Simulation summary

When K2Np2PuSe6 in C2/m, no. 12 is calculated with r²SCAN+rVV10, the 3p-projected electron count per K site in the occupied bands is 6.0, the normalized first moment of the occupied K 3p projected density of states about EF is -14.08 eV, the 6d-projected electron count per Np site in the occupied bands is 2.0, the 5f-projected electron count per Np site in the occupied bands is 4.1, the normalized first moment of the occupied Np 5f projected density of states about EF is -0.78 eV and the 6d-projected electron count per Pu site in the occupied bands is 2.2.